1. amorphous Ga2O3, O atom (bonded to 3 Ga at 1.83 to 2.01 Å) (the highest in coupling of 5 such), quenched structure 6, no defects: LAK on r2SCAN geometries (remark: such values missed their lab check; a learned potential made the glass) NQCC C_Q for ¹⁷O 5.98 MHz
2. additional rhodium atom in the amorphous Si2N2O matrix, charge state q = 0, arithmetic mean over cells: r2SCAN (remark: a learned potential made the glass) Rh Bader charge, transition-state configuration of migration 0.00 e, total spin magnetic moment at the top of the migration barrier 1 μ_B, nearest-neighbor distance of Rh at the transition state of migration 2.15 Å, distortion energy of the amorphous matrix at the saddle point for migration 1.35 eV
3. orthorhombic HfO2 (hafnium(IV) oxide) (Pca21, #29), La–H defect pair (La_Hf–H_i), charge +1, spin 1/2, about C1 symmetry, nucleus: Hf with 7 O at 2.02 to 2.29 Å, 2.09 Å from the atom with the most spin: r2SCAN on HSE06 geometries (remark: a lower, rearranged state exists; the electron may be partly the host's own; the isotropic part lacks core polarization) isotropic component of the ¹⁷⁷Hf hyperfine tensor -21.6 MHz, ¹⁷⁷Hf dipolar HFC A_dip (A∥ = A_iso + 2A_dip) -0.90 MHz
4. Sn diffusion in bulk Rh: r2SCAN (remark: this method missed its lab check) energy difference between substitutional Sn and the most stable state of Sn there 0.00 eV, excess energy of the Sn_Rh–V_Rh defect complex over the most favorable Sn state there 1.50 eV